rev-vdW-DF2 predicts that substitutional W at the Ni site 1.4 Å below the Al-terminated NiAl(100) surface has a height h of W above the top atoms of the bare surface of -1.15 angstrom, a deviation of the tungsten atom from the regular lattice position of 0.21 angstrom, a closest tungsten–aluminum contact distance of 2.52 angstrom, a closest tungsten–nickel contact distance of 2.93 angstrom, a Bader charge of the tungsten atom of -2.68 e and a Δr_max (host atoms) of 0.19 angstrom.